Relaxed structures from a DFT study of interstitial O near the interface of Al2O3 on As-terminated In0.5Ga0.5As(001)

They can include metastable forms and reference structures, such as a clean host or a free molecule. Learned potentials proposed many of the starting structures, and made any amorphous part.

A periodic cell (Al58As56Ga24H4In24O82), relaxed in r2SCAN:
248
Lattice="11.849 0 0 0 11.7451 0 -0.5169 -0.4714 31.2563" pbc="T T T"
As 0.929 0.729 0.217
As 7.947 2.067 0.246
As 4.134 4.7 0.202
As 8.113 7.733 0.254
As 10.637 4.812 0.399
H 5.241 5.721 0.412
As 0.658 6.481 0.497
As 3.462 9.34 0.632
As 9.597 9.691 0.643
In 11.795 2.738 1.567
In 5.783 8.708 1.559
Ga 2.64 11.452 1.605
In 5.713 2.926 1.686
Ga 8.518 -0.007 1.75
Ga 2.615 5.696 1.903
Ga 8.996 5.923 1.855
In 11.684 8.591 1.888
As 4.096 1.287 3.013
As 10.078 1.37 3.116
As 7.378 4.402 3.115
As 4.175 7.174 3.184
As 7.246 10.159 3.211
As 1.409 4.097 3.299
As 1.386 10.116 3.307
As 10.124 7.267 3.514
Ga 8.679 2.814 4.58
In 5.645 11.647 4.642
Ga 2.838 2.704 4.677
In 5.702 5.699 4.696
Ga 2.798 8.62 4.68
In 11.577 11.599 4.675
In 11.707 5.623 4.776
Ga 8.64 8.733 4.769
As 1.412 1.275 6.13
As 7.311 1.343 6.082
As 4.118 10.133 6.146
As 4.157 4.181 6.168
As 10.012 4.21 6.163
As 1.441 7.161 6.169
As 7.274 7.21 6.165
As 10.024 10.16 6.207
Ga 8.653 -0.109 7.606
In 11.663 2.754 7.602
Ga 2.777 5.674 7.605
Ga 8.66 5.732 7.602
In 11.65 8.632 7.615
Ga 2.749 11.565 7.625
In 5.75 2.746 7.651
In 5.706 8.682 7.652
As 4.13 1.278 9.106
As 10.045 1.309 9.069
As 1.397 4.237 9.078
As 7.313 4.271 9.094
As 4.109 7.156 9.064
As 10.028 7.179 9.088
As 1.391 10.105 9.092
As 7.317 10.164 9.097
Ga 2.763 2.768 10.544
Ga 8.703 2.797 10.513
In 11.609 5.675 10.547
Ga 2.745 8.598 10.534
In 11.638 11.584 10.544
In 5.73 -0.159 10.62
In 5.675 5.71 10.566
Ga 8.678 8.684 10.558
As 1.372 1.333 12.003
As 7.352 1.388 12.016
As 10.057 4.177 12.044
As 1.35 7.145 11.998
As 7.27 7.205 11.992
As 4.138 10.025 11.995
As 10.074 10.134 12.044
As 4.106 4.219 12.059
Ga 2.748 11.529 13.35
Ga 8.614 5.677 13.37
Ga 8.757 -0.038 13.462
Ga 2.672 5.67 13.482
In -0.189 8.626 13.514
In -0.183 2.749 13.593
In 5.772 2.815 13.557
In 5.703 8.605 13.583
As 4.107 1.228 14.791
As 9.907 7.131 14.819
As 7.363 10.267 14.828
As 1.418 10.164 14.895
As 7.304 4.395 15.048
As 3.986 7.101 14.962
As 10.122 1.3 15.146
As 1.388 4.219 15.117
Ga 8.677 8.759 16.245
In 11.407 5.657 16.346
In 5.644 -0.184 16.353
Ga 2.767 2.495 16.434
Ga 8.686 2.897 16.445
Ga 2.931 8.872 16.385
In 5.509 5.703 16.575
In -0.107 11.46 16.649
As 6.599 7.95 17.512
H 8.419 0.315 17.727
As 2.101 0.561 17.799
As 7.322 1.363 17.764
As 4.556 3.498 17.757
As 0.205 7.781 17.82
O 1.839 8.372 17.83
As 10.349 9.541 17.922
As 4.776 9.628 17.879
As 9.965 4.482 18.25
H 0.127 7.365 19.279
Al 3.017 3.98 19.44
O 1.418 4.703 19.746
O 9.613 -0.161 19.759
O 6.891 5.909 19.825
Al -0.154 3.788 19.863
Al 6.947 7.858 19.909
O 0.018 2.005 19.973
Al 8.643 5.715 19.976
Al 1.585 1.086 20.09
Al 7.487 1.761 20.192
O 6.972 9.626 20.185
O 4.529 0.379 20.311
O 8.797 7.49 20.403
Al 10.421 1.112 20.517
O 9.143 2.384 20.529
Al 8.359 10.69 20.496
O 2.757 2.526 20.647
O 3.836 5.188 20.555
Al 5.638 10.835 20.589
O 6.12 2.816 20.707
Al 4.515 1.992 20.754
O 7.138 0.18 20.933
Al 5.489 5.769 20.878
Al 2.149 5.874 21.039
O 5.476 7.536 21.084
O 1.148 -0.079 21.297
O 2.652 7.546 21.411
O 11.157 3.904 21.592
O 8.75 4.985 21.612
O 0.403 6.418 21.607
Al 9.863 8.268 21.662
O -0.286 8.919 21.836
O 9.155 9.899 21.869
Al 9.348 3.356 22.031
Al 4.164 8.343 22.002
O 4.754 10.059 22.001
O 10.51 0.784 22.291
O 6.251 5.153 22.409
Al 1.102 7.883 22.388
Al 0.67 10.429 22.371
O 4.428 2.682 22.493
Al 6.195 3.351 22.46
O 2.007 4.791 22.498
Al 0.205 5.016 22.635
O 7.812 2.576 22.655
Al 2.73 3.225 22.743
Al 7.935 5.928 22.925
O 9.307 7.186 22.99
O 1.951 9.427 23.034
Al 9.753 10.887 23.207
Al 11.427 1.879 23.35
O 1.254 2.454 23.311
Al 4.813 10.999 23.564
O 5.907 0.767 23.743
O 10.12 3.038 23.686
O 4.123 7.741 23.711
O 11.424 10.755 23.815
O 8.487 0.045 24.01
Al 7.487 1.501 24.019
O 3.549 0.536 24.109
O 1.254 7.325 24.089
O 7.109 7.093 24.221
O 6.127 3.17 24.313
O -0.385 5.198 24.323
Al 4.652 1.959 24.432
O 8.324 4.881 24.39
O 6.153 10.028 24.361
O 9.078 9.459 24.526
O 3.242 3.317 24.616
Al 8.831 7.739 24.624
Al 2.604 8.591 24.558
Al 5.413 7.206 24.778
O 3.788 9.99 24.841
Al 9.973 4.331 24.913
O -0.015 1.419 25.021
Al 7.735 10.465 24.954
Al 6.693 4.64 25.111
Al 1.544 2.408 25.213
O 5.135 5.501 25.266
Al 0.839 6.109 25.32
Al -0.116 -0.272 25.398
Al 3.038 -0.281 25.664
O 7.915 1.68 25.811
Al 3.623 4.632 25.807
O 2.496 5.915 25.938
O 1.373 10.752 25.927
O 9.595 6.975 25.954
Al 5.338 9.867 25.982
O 0.997 3.699 26.244
O 2.476 1.316 26.282
O 4.958 1.979 26.26
O 5.346 8.109 26.312
O 2.263 8.452 26.319
O 10.333 0.049 26.482
O 9.874 3.475 26.455
Al 9.547 1.682 26.601
O 7.129 10.27 26.59
Al 6.571 2.337 26.77
O 6.83 4.101 26.758
O 0.32 6.723 26.908
O 4.43 11.122 26.877
Al 10.606 7.559 27.243
O 11.165 9.258 27.261
Al 1.16 9.565 27.336
O 3.535 3.866 27.448
Al 3.519 2.046 27.535
Al 2.169 6.994 27.474
Al 1.12 3.665 27.981
Al 5.226 7.631 28.044
Al 10.645 10.831 27.99
O 3.856 6.536 28.247
Al 9.709 3.716 28.312
Al 7.711 10.025 28.253
O 9.397 1.939 28.374
O 6.917 2.032 28.436
Al 6.772 4.855 28.351
O 6.608 6.592 28.417
O 8.427 8.47 28.363
O 0.488 11.138 28.367
O 1.871 2.14 28.619
Al 4.768 11.224 28.643
O 11.371 4.113 28.687
O 1.703 5.303 28.7
O 1.791 8.454 28.658
O 9.069 11.12 28.722
O 8.48 4.923 28.761
O 10.361 6.765 28.834
O 4.72 9.167 28.784
O 4.472 1.345 28.898
Al 3.636 4.899 28.975
O 6.565 11.177 29.008
Al 8.457 6.865 29.093
Al 8.017 0.811 29.21
O 5.441 4.108 29.223
O 2.994 11.046 29.189
Al 1.57 0.466 29.349
Al -0.063 5.743 29.343
Al 3.075 9.282 29.586
Al 5.683 2.363 29.707
H 9.508 9.428 30.472

A periodic cell (Al58As56Ga24H4In24O82, charge +1, net moment 1 μB), relaxed in r2SCAN:
248
Lattice="11.849 0 0 0 11.7451 0 -0.5169 -0.4714 31.2563" pbc="T T T"
As 0.926 0.776 0.246
As 7.928 2.083 0.219
As 4.142 4.723 0.207
As 8.153 7.745 0.263
As 10.666 4.904 0.384
H 5.23 5.775 0.361
As 0.684 6.566 0.415
As 9.6 9.738 0.622
As 4.004 9.978 0.655
In 11.809 2.835 1.552
Ga 8.539 0.061 1.731
In 5.756 3.022 1.671
In 5.992 8.677 1.686
Ga 2.63 11.717 1.746
Ga 2.591 5.748 1.84
In 11.698 8.658 1.843
Ga 9.051 5.995 1.882
As 4.155 1.452 3.085
As 10.087 1.471 3.084
As 7.411 4.498 3.1
As 4.121 7.297 3.097
As 1.416 4.199 3.294
As 1.415 10.185 3.265
As 7.323 10.272 3.27
As 10.172 7.371 3.519
In 11.613 -0.022 4.632
Ga 8.71 2.919 4.579
In 5.736 5.849 4.633
In 5.682 0.003 4.675
Ga 2.865 2.865 4.704
Ga 2.823 8.748 4.685
In 11.742 5.733 4.79
Ga 8.717 8.855 4.799
As 1.428 1.409 6.102
As 7.343 1.469 6.083
As 4.191 4.363 6.144
As 7.295 7.341 6.134
As 4.138 10.247 6.15
As 10.034 4.322 6.155
As 1.475 7.289 6.162
As 10.089 10.302 6.207
Ga 2.758 -0.035 7.604
Ga 8.695 0.025 7.606
In 5.778 2.902 7.627
In 11.689 2.881 7.608
Ga 2.815 5.828 7.615
Ga 8.676 5.857 7.58
In 11.696 8.771 7.621
In 5.74 8.801 7.655
As 4.133 1.439 9.058
As 10.071 1.445 9.075
As 1.414 4.397 9.065
As 7.332 4.417 9.077
As 4.145 7.294 9.079
As 10.041 7.321 9.05
As 1.418 10.265 9.084
As 7.35 10.298 9.079
Ga 2.783 2.931 10.523
Ga 8.718 2.946 10.5
In 11.623 5.849 10.535
Ga 2.776 8.769 10.515
Ga 8.709 8.818 10.55
In 5.729 -0.011 10.559
In 11.656 -0.024 10.561
In 5.712 5.842 10.586
As 1.393 1.502 11.98
As 7.318 1.54 11.957
As 10.06 4.351 12.013
As 7.312 7.348 11.997
As 1.338 7.376 11.969
As 4.181 10.174 11.975
As 4.118 4.364 12.058
As 10.079 10.27 12.051
Ga 2.799 -0.035 13.291
Ga 8.689 0.1 13.396
Ga 8.656 5.839 13.406
Ga 2.666 5.887 13.393
In -0.181 2.933 13.549
In 5.79 2.949 13.564
In -0.176 8.812 13.585
In 5.757 8.763 13.582
As 4.156 1.316 14.796
As 9.977 7.244 14.899
As 4.009 7.257 14.913
As 1.487 10.418 14.895
As 7.407 10.384 14.871
As 10.015 1.487 14.989
As 1.37 4.497 14.986
As 7.305 4.541 15.045
Ga 2.819 2.846 16.152
Ga 2.865 8.941 16.328
Ga 8.791 8.908 16.309
In 5.655 -0.113 16.404
In -0.255 -0.059 16.453
Ga 8.688 3.048 16.453
In 11.509 5.858 16.528
In 5.489 5.821 16.56
As 6.609 8.039 17.529
As 0.759 8.073 17.496
As 1.133 1.901 17.602
H 8.472 0.41 17.697
As 4.561 3.587 17.688
As 7.353 1.437 17.751
As 10.681 9.62 17.905
As 4.729 9.665 17.918
As 10.021 4.453 18.238
O 2.084 0.718 18.628
H 1.076 7.843 18.959
Al 2.99 3.901 19.421
Al -0.055 3.514 19.746
O 1.414 4.632 19.776
O 6.878 5.851 19.811
O 9.53 11.391 19.772
Al 6.908 7.775 19.934
Al 8.643 5.655 19.952
O 0.038 1.738 20.202
Al 7.453 1.681 20.195
Al 1.667 0.907 20.286
O 6.895 9.524 20.265
O 4.404 0.278 20.397
O 8.786 7.426 20.393
Al 10.374 0.898 20.55
O 9.144 2.215 20.512
O 3.824 5.082 20.575
Al 8.262 10.587 20.585
Al 5.535 10.729 20.593
O 2.758 2.466 20.726
O 6.071 2.733 20.7
Al 4.494 1.889 20.828
O 7.041 0.104 20.912
Al 5.473 5.668 20.871
Al 2.118 5.776 21.056
O 5.437 7.429 21.105
O 1.283 -0.262 21.477
O 11.148 3.786 21.495
O 2.616 7.443 21.454
O 8.741 4.884 21.572
O 0.363 6.328 21.621
Al 9.842 8.168 21.679
O -0.318 8.81 21.922
O 9.102 9.78 21.92
Al 9.368 3.256 21.956
Al 4.13 8.222 22.046
O 4.69 9.944 22.027
O 10.502 0.555 22.317
O 6.253 5.056 22.401
O 4.434 2.582 22.544
Al 6.195 3.261 22.464
O 1.971 4.696 22.511
Al 1.062 7.734 22.477
Al 0.658 10.279 22.49
O 7.801 2.466 22.611
Al 0.159 4.884 22.579
Al 2.712 3.135 22.697
Al 7.936 5.808 22.906
O 9.267 7.082 22.993
O 1.91 9.255 23.146
Al 11.434 1.72 23.304
O 1.252 2.337 23.286
Al 9.741 10.741 23.263
O 10.119 2.884 23.609
Al 4.774 10.887 23.582
O 5.892 0.658 23.759
O 4.103 7.624 23.756
O 11.403 10.616 23.913
O 8.459 -0.071 24.016
Al 7.48 1.399 23.995
O 3.534 0.431 24.128
O 1.238 7.137 24.171
O 6.145 3.074 24.321
O 11.432 5.05 24.285
O 7.093 6.937 24.266
Al 4.636 1.867 24.419
O 8.337 4.752 24.354
O 6.111 9.903 24.371
O 3.218 3.236 24.61
Al 8.8 7.624 24.634
Al 2.578 8.429 24.629
O 9.031 9.347 24.564
Al 9.967 4.163 24.844
Al 5.402 7.105 24.811
O 3.747 9.88 24.887
O -0.024 1.342 25.015
Al 7.686 10.366 24.96
Al 6.706 4.572 25.091
Al 1.534 2.35 25.173
O 5.132 5.396 25.279
Al -0.116 -0.339 25.444
Al 0.845 5.84 25.368
Al 3.009 -0.366 25.681
O 7.909 1.589 25.794
Al 3.629 4.535 25.803
O 2.534 5.842 25.983
O 9.564 6.883 25.972
Al 5.295 9.779 25.998
O 1.357 10.689 26.017
O 0.995 3.711 26.179
O 2.443 1.258 26.265
O 4.933 1.909 26.254
O 5.331 8.019 26.341
O 9.881 3.363 26.416
O 2.226 8.368 26.397
O 10.326 -0.032 26.508
Al 9.525 1.584 26.597
O 7.074 10.22 26.602
Al 6.56 2.266 26.721
O 6.846 4.027 26.742
O 4.401 11.053 26.896
O 0.311 6.558 26.956
Al 10.619 7.456 27.208
O 11.152 9.157 27.282
Al 1.135 9.486 27.398
Al 3.5 1.963 27.515
O 3.503 3.777 27.453
Al 2.168 6.892 27.499
Al 1.117 3.608 27.944
Al 10.597 10.726 28
Al 5.223 7.547 28.068
Al 9.698 3.651 28.255
Al 6.768 4.763 28.34
O 3.851 6.464 28.294
Al 7.647 9.98 28.265
O 6.88 1.946 28.393
O 9.369 1.882 28.367
O 6.6 6.498 28.438
O 8.336 8.427 28.399
O 0.421 11.037 28.443
O 1.817 2.065 28.584
O 11.357 4.06 28.637
O 1.709 5.213 28.703
O 1.76 8.351 28.744
O 9.022 11.064 28.719
Al 4.733 11.17 28.653
O 8.475 4.842 28.753
O 10.314 6.717 28.812
O 4.691 9.078 28.808
O 4.421 1.276 28.91
Al 3.63 4.814 28.972
O 6.516 11.126 29.04
Al 8.431 6.804 29.054
Al 7.997 0.769 29.192
O 5.424 4.024 29.207
O 2.937 10.966 29.165
Al 1.523 0.41 29.339
Al -0.079 5.707 29.255
Al 3.056 9.212 29.58
Al 5.667 2.282 29.67
H 9.484 9.448 30.441

A periodic cell (Al58As56Ga24H4In24O82), relaxed in r2SCAN:
248
Lattice="11.849 0 0 0 11.7451 0 -0.5169 -0.4714 31.2563" pbc="T T T"
As 0.935 0.734 0.228
As 7.944 2.078 0.238
As 4.138 4.707 0.201
As 8.121 7.738 0.26
As 10.648 4.822 0.4
H 5.247 5.729 0.399
As 0.667 6.492 0.49
As 3.477 9.349 0.628
As 9.606 9.699 0.64
In 11.809 2.75 1.568
In 5.8 8.717 1.555
Ga 2.656 11.461 1.601
Ga 8.526 0.003 1.742
In 5.727 2.935 1.682
Ga 2.626 5.708 1.898
Ga 9.012 5.93 1.86
In 11.698 8.601 1.88
As 4.117 1.294 3.012
As 10.091 1.376 3.112
As 7.395 4.408 3.114
As 4.192 7.183 3.181
As 7.265 10.165 3.213
As 1.429 4.106 3.3
As 1.403 10.121 3.302
As 10.147 7.275 3.514
Ga 8.7 2.821 4.577
In 5.669 11.658 4.641
Ga 2.863 2.711 4.675
In 5.724 5.709 4.692
Ga 2.817 8.63 4.674
In 11.597 11.606 4.668
In 11.732 5.635 4.778
Ga 8.664 8.738 4.769
As 1.44 1.275 6.126
As 7.339 1.349 6.084
As 4.14 10.14 6.141
As 4.188 4.184 6.167
As 10.038 4.214 6.16
As 1.471 7.17 6.171
As 7.303 7.21 6.164
As 10.056 10.161 6.207
Ga 8.685 -0.108 7.6
In 11.694 2.757 7.59
Ga 2.816 5.683 7.599
Ga 8.691 5.732 7.604
In 11.683 8.637 7.623
In 5.728 8.685 7.636
Ga 2.78 11.57 7.629
In 5.785 2.756 7.655
As 4.167 1.283 9.11
As 10.084 1.307 9.061
As 1.431 4.244 9.061
As 7.353 4.272 9.107
As 4.159 7.151 9.067
As 10.059 7.178 9.093
As 1.437 10.097 9.105
As 7.344 10.158 9.078
Ga 2.804 2.795 10.528
Ga 8.753 2.789 10.515
In 11.651 5.671 10.542
Ga 2.798 8.584 10.543
Ga 8.689 8.678 10.548
In 11.673 11.581 10.538
In 5.734 5.726 10.587
In 5.776 11.581 10.609
As 1.41 1.358 11.972
As 7.4 1.372 12.013
As 10.104 4.173 12.046
As 1.401 7.125 12.003
As 7.319 7.213 12.04
As 4.212 10.006 12.002
As 10.071 10.141 12.015
As 4.141 4.241 12.064
Ga 2.813 -0.186 13.267
Ga 8.686 5.676 13.404
In -0.217 8.592 13.435
Ga 8.764 -0.068 13.489
In 5.827 2.831 13.518
Ga 2.724 5.676 13.53
In -0.131 2.753 13.592
In 5.766 8.623 13.662
As 4.223 1.17 14.742
As 1.381 10.212 14.719
As 10.046 7.064 14.865
As 7.532 10.162 14.94
As 7.351 4.367 15.03
As 4.056 7.085 15.039
As 10.161 1.316 15.148
As 1.448 4.164 15.152
Ga 2.656 8.76 16.2
In 5.851 -0.162 16.329
Ga 2.946 2.476 16.353
Ga 8.829 8.542 16.439
Ga 8.753 2.933 16.464
In 11.557 5.67 16.483
In -0.145 11.358 16.539
In 5.708 5.724 16.673
As 6.651 8.021 17.432
As 0.727 7.879 17.516
As 3.859 10.425 17.686
H 8.497 0.394 17.804
As 2.066 0.542 17.814
As 7.378 1.417 17.798
As 4.583 3.512 17.795
As 10.675 9.395 17.984
As 9.988 4.484 18.254
H 1.206 7.661 18.933
O 4.295 9.851 19.271
Al 3.003 4.005 19.442
O 1.388 4.691 19.734
O 9.556 -0.26 19.77
O 6.849 5.91 19.816
Al 6.875 7.892 19.837
O 0.042 1.921 19.919
Al -0.154 3.72 19.861
Al 8.603 5.749 19.955
Al 1.662 1.053 20.173
Al 7.447 1.774 20.246
O 6.875 9.644 20.151
O 4.388 0.459 20.392
O 8.755 7.508 20.389
Al 10.405 1.031 20.481
O 9.147 2.335 20.515
Al 5.36 10.747 20.459
Al 8.216 10.71 20.54
O 2.723 2.561 20.642
O 3.804 5.202 20.559
O 6.098 2.875 20.711
Al 4.497 2.066 20.781
O 7.014 0.208 20.906
Al 5.462 5.789 20.884
Al 2.101 5.875 21.038
O 5.424 7.545 21.066
O 1.161 -0.106 21.337
O 2.588 7.548 21.402
O 11.161 3.846 21.583
O 8.747 4.978 21.583
O 0.349 6.407 21.591
Al 9.801 8.286 21.647
O -0.344 8.922 21.85
O 9.066 9.899 21.885
Al 9.337 3.338 22
Al 4.108 8.355 21.975
O 4.672 10.062 22.024
O 10.515 0.748 22.265
O 6.241 5.177 22.413
Al 1.042 7.869 22.395
Al 0.626 10.414 22.397
O 4.406 2.739 22.506
Al 6.181 3.381 22.471
O 1.969 4.804 22.501
O 7.787 2.57 22.622
Al 0.166 5.007 22.623
Al 2.708 3.257 22.781
Al 7.929 5.926 22.905
O 9.269 7.194 22.984
O 1.895 9.405 23.051
Al 9.715 10.863 23.213
Al 11.411 1.862 23.326
O 1.237 2.455 23.31
Al 4.789 11.012 23.546
O 10.09 3.009 23.665
O 4.083 7.737 23.695
O 5.884 0.786 23.752
O 11.383 10.741 23.834
O 8.466 0.051 24.009
Al 7.469 1.509 24.008
O 3.529 0.552 24.111
O 1.213 7.299 24.089
O 7.082 7.066 24.243
O 6.124 3.189 24.315
O 11.43 5.177 24.312
Al 4.636 1.971 24.438
O 8.316 4.874 24.367
O 6.122 10.039 24.356
O 9.041 9.459 24.533
O 3.214 3.329 24.626
Al 8.797 7.737 24.625
Al 2.575 8.58 24.552
Al 5.376 7.212 24.764
O 3.752 9.994 24.839
Al 9.948 4.302 24.891
O -0.04 1.415 25.007
Al 7.7 10.473 24.952
Al 6.68 4.679 25.099
Al 1.513 2.407 25.214
O 5.103 5.508 25.265
Al 0.806 6.084 25.323
Al -0.145 -0.271 25.402
Al 3.012 -0.274 25.657
O 7.895 1.689 25.804
Al 3.603 4.641 25.814
O 2.469 5.916 25.942
O 1.347 10.764 25.936
O 9.566 6.985 25.958
Al 5.301 9.874 25.971
O 0.967 3.706 26.239
O 2.451 1.324 26.282
O 4.937 2.003 26.261
O 5.312 8.114 26.3
O 2.226 8.453 26.313
O 9.855 3.471 26.445
O 10.311 0.055 26.488
Al 9.521 1.681 26.599
O 7.097 10.275 26.589
O 6.822 4.127 26.745
Al 6.555 2.363 26.754
O 0.292 6.713 26.912
O 4.406 11.136 26.87
Al 10.584 7.563 27.24
O 11.144 9.262 27.262
Al 1.137 9.571 27.335
Al 3.497 2.052 27.533
O 3.504 3.872 27.453
Al 2.145 6.999 27.467
Al 1.1 3.672 27.978
Al 5.205 7.638 28.032
Al 10.62 10.833 27.992
O 3.835 6.543 28.242
Al 7.682 10.036 28.25
Al 9.689 3.724 28.298
Al 6.756 4.869 28.343
O 9.374 1.948 28.37
O 6.895 2.046 28.422
O 6.59 6.604 28.416
O 8.404 8.484 28.371
O 0.46 11.141 28.378
O 1.845 2.144 28.618
Al 4.747 11.236 28.635
O 11.349 4.122 28.679
O 1.685 5.306 28.702
O 1.773 8.46 28.656
O 9.043 11.128 28.72
O 8.463 4.931 28.76
O 10.34 6.777 28.836
O 4.704 9.175 28.772
O 4.45 1.355 28.898
Al 3.615 4.91 28.973
O 6.541 11.193 29.005
Al 8.439 6.877 29.091
Al 7.993 0.822 29.198
O 5.423 4.119 29.211
O 2.974 11.051 29.183
Al 1.55 0.47 29.346
Al -0.083 5.752 29.334
Al 3.062 9.288 29.578
Al 5.665 2.375 29.695
H 9.512 9.431 30.467

A periodic cell (Al58As56Ga24H4In24O82), relaxed in r2SCAN:
248
Lattice="11.849 0 0 0 11.7451 0 -0.5169 -0.4714 31.2563" pbc="T T T"
As 0.925 0.745 0.215
As 7.945 2.072 0.245
As 4.135 4.714 0.209
As 8.108 7.743 0.251
As 10.642 4.842 0.401
H 5.243 5.737 0.405
As 0.666 6.506 0.496
As 3.46 9.362 0.64
As 9.589 9.704 0.64
In 11.792 2.76 1.561
In 5.782 8.721 1.558
Ga 2.637 11.477 1.604
Ga 8.511 0.009 1.747
In 5.712 2.945 1.684
Ga 2.615 5.719 1.902
Ga 8.994 5.947 1.855
In 11.681 8.616 1.883
As 4.09 1.315 3.01
As 10.07 1.394 3.108
As 7.374 4.427 3.108
As 4.17 7.198 3.184
As 7.237 10.182 3.208
As 1.403 4.122 3.295
As 1.378 10.144 3.301
As 10.12 7.296 3.511
In 5.637 -0.07 4.636
Ga 8.674 2.842 4.57
Ga 2.831 2.734 4.674
In 5.699 5.725 4.691
Ga 2.789 8.65 4.67
In 11.57 11.63 4.668
In 11.701 5.652 4.77
Ga 8.633 8.762 4.763
As 1.4 1.31 6.124
As 7.3 1.379 6.071
As 4.102 10.169 6.135
As 4.146 4.217 6.162
As 10 4.243 6.153
As 1.429 7.199 6.159
As 7.263 7.244 6.158
As 10.014 10.196 6.199
Ga 8.642 -0.069 7.593
In 5.742 2.786 7.641
In 11.651 2.793 7.593
Ga 2.767 5.717 7.593
Ga 8.648 5.767 7.592
In 5.689 8.72 7.636
In 11.639 8.669 7.608
Ga 2.737 11.603 7.617
As 4.113 1.325 9.092
As 10.028 1.352 9.058
As 1.377 4.291 9.061
As 7.3 4.312 9.088
As 4.096 7.198 9.055
As 10.009 7.221 9.076
As 1.377 10.146 9.085
As 7.295 10.208 9.076
In 11.619 -0.117 10.532
Ga 2.746 2.828 10.518
Ga 8.692 2.843 10.508
In 11.59 5.725 10.539
Ga 2.729 8.639 10.524
Ga 8.647 8.727 10.534
In 5.722 -0.103 10.6
In 5.665 5.759 10.558
As 1.347 1.406 11.969
As 7.333 1.44 12.012
As 10.036 4.231 12.038
As 4.087 4.27 12.042
As 1.325 7.201 11.993
As 7.255 7.253 11.99
As 4.133 10.078 11.97
As 10.028 10.184 12.012
Ga 2.75 -0.131 13.281
Ga 8.601 5.731 13.381
Ga 8.731 0.006 13.455
In 5.765 2.889 13.548
Ga 2.647 5.712 13.462
In 11.6 8.683 13.481
In -0.2 2.811 13.584
In 5.702 8.681 13.571
As 4.078 1.302 14.755
As 9.914 7.157 14.84
As 1.335 10.313 14.781
As 3.962 7.169 14.924
As 7.377 10.299 14.856
As 10.093 1.363 15.125
As 1.348 4.29 15.11
As 7.273 4.471 15.064
Ga 2.525 8.732 16.201
In 5.621 -0.101 16.296
Ga 8.755 8.815 16.279
Ga 2.742 2.597 16.4
Ga 8.663 2.946 16.441
In 11.406 5.731 16.45
In -0.125 -0.188 16.637
In 5.462 5.798 16.594
As 0.531 7.928 17.463
As 6.684 7.982 17.555
H 8.415 0.338 17.713
As 4.562 3.557 17.717
As 2.111 0.648 17.758
As 7.315 1.385 17.752
O 3.452 9.041 17.782
As 10.545 9.506 17.904
As 5.004 9.784 18.083
As 9.977 4.446 18.257
H 1.013 7.738 18.882
Al 3.033 3.939 19.442
O 9.626 -0.234 19.754
O 1.43 4.659 19.751
O 6.918 5.873 19.838
Al -0.14 3.74 19.863
O 0.021 1.958 19.982
Al 8.673 5.675 19.985
Al 6.995 7.811 19.951
Al 1.603 1.057 20.083
Al 7.474 1.736 20.185
O 7.034 9.557 20.276
O 4.504 0.332 20.375
O 8.839 7.443 20.417
Al 10.424 1.055 20.511
O 9.143 2.329 20.526
Al 8.37 10.666 20.547
O 3.848 5.145 20.567
Al 5.621 10.758 20.56
O 2.775 2.498 20.657
O 6.103 2.782 20.718
Al 4.513 1.939 20.817
O 7.124 0.148 20.899
Al 5.503 5.726 20.879
Al 2.156 5.834 21.04
O 5.487 7.49 21.089
O 1.169 -0.125 21.278
O 2.666 7.506 21.412
O 11.166 3.864 21.59
O 8.767 4.943 21.622
O 0.409 6.39 21.595
Al 9.892 8.233 21.671
O -0.263 8.888 21.844
O 9.193 9.868 21.896
Al 9.358 3.309 22.026
Al 4.18 8.295 22.014
O 4.761 10.006 22.009
O 10.524 0.746 22.291
O 6.266 5.119 22.415
Al 1.117 7.847 22.391
Al 0.69 10.398 22.371
O 4.434 2.655 22.527
Al 6.206 3.322 22.472
O 2.005 4.764 22.505
Al 0.202 4.992 22.628
O 7.818 2.538 22.652
Al 2.734 3.205 22.762
Al 7.954 5.893 22.931
O 9.322 7.155 23.001
O 1.965 9.39 23.04
Al 9.776 10.848 23.235
Al 11.438 1.844 23.349
O 1.266 2.416 23.317
Al 4.822 10.963 23.56
O 5.917 0.736 23.749
O 10.125 2.999 23.684
O 4.131 7.702 23.723
O 11.451 10.731 23.825
O 8.499 0.014 24.013
Al 7.497 1.47 24.024
O 3.559 0.504 24.113
O 1.264 7.285 24.091
O 7.121 7.06 24.229
O 6.144 3.139 24.324
O -0.382 5.166 24.319
Al 4.66 1.929 24.438
O 8.336 4.848 24.395
O 6.163 9.994 24.364
O 9.092 9.433 24.545
O 3.244 3.295 24.627
Al 8.84 7.711 24.631
Al 2.614 8.556 24.564
Al 5.426 7.178 24.788
O 3.797 9.958 24.848
Al 9.982 4.293 24.91
O -0.012 1.4 25.03
Al 7.741 10.437 24.959
Al 6.706 4.614 25.117
Al 1.548 2.387 25.219
O 5.147 5.472 25.274
Al 0.849 6.065 25.323
Al -0.1 -0.291 25.409
Al 3.049 -0.307 25.668
O 7.924 1.651 25.816
Al 3.635 4.608 25.815
O 2.509 5.892 25.944
O 1.386 10.731 25.941
O 9.597 6.946 25.964
Al 5.345 9.842 25.985
O 1.001 3.687 26.242
O 2.483 1.293 26.282
O 4.964 1.957 26.264
O 5.356 8.084 26.32
O 2.265 8.426 26.323
O 10.341 0.022 26.485
O 9.884 3.447 26.455
Al 9.555 1.654 26.606
O 7.132 10.253 26.595
Al 6.579 2.312 26.769
O 6.842 4.076 26.763
O 0.327 6.691 26.907
O 4.439 11.1 26.879
Al 10.618 7.531 27.241
O 11.172 9.231 27.263
Al 1.166 9.541 27.342
Al 3.523 2.024 27.538
O 3.539 3.844 27.456
Al 2.175 6.97 27.477
Al 1.124 3.65 27.982
Al 10.646 10.802 27.992
Al 5.232 7.61 28.052
Al 9.714 3.696 28.308
O 3.861 6.515 28.253
Al 7.71 10.009 28.259
O 9.403 1.919 28.378
O 6.92 2.007 28.434
Al 6.778 4.832 28.356
O 6.613 6.568 28.424
O 8.423 8.454 28.369
O 0.486 11.112 28.375
O 1.871 2.121 28.615
Al 4.771 11.204 28.646
O -0.474 4.094 28.69
O 1.707 5.282 28.704
O 1.795 8.43 28.663
O 9.07 11.102 28.723
O 8.487 4.902 28.764
O 10.364 6.748 28.835
O 4.723 9.146 28.79
O 4.473 1.325 28.903
Al 3.64 4.88 28.98
O 6.566 11.159 29.017
Al 8.461 6.849 29.093
Al 8.023 0.794 29.214
O 5.445 4.086 29.227
O 2.992 11.028 29.182
Al 1.568 0.449 29.346
Al -0.063 5.725 29.349
Al 3.076 9.266 29.588
Al 5.689 2.341 29.705
H 9.501 9.438 30.47
